Calculated properties

1. FeCoPt [#187], (11-20)-oriented surface, 10.2 Å film: AM05 net magnetic moment 1.7 μB/atom
2. BaCoTaO5 [C2/c], (110) surface, 10.6 Å film: r²SCAN net magnetic moment 0.5 μB/atom
3. V5Pd7 [#12], (100)-oriented surface, 4.1 Å film: GGA-PBEsol (remark: doubtful) net magnetic moment 0.2 μB/atom
4. Mn3Rh2Pt [#164]: GGA-PBEsol net magnetic moment 2.2 μB/atom
5. Pt3Ag2, (0001) film, about 12 Å thick, with Ru for the outermost Pt: HSE12s net magnetic moment 1.0 μB/atom
6. RuAgCu2, (11-20) surface slab, about 8 Å thick: r²SCAN net magnetic moment 0.2 μB/atom
7. Sr2NiO3Cl [#129], (100)-oriented surface, 9.5 Å film: r2SCAN+rVV10 net magnetic moment 0.1 μB/atom
8. MnTa2S6 [#12]: LDA net magnetic moment 0.1 μB/atom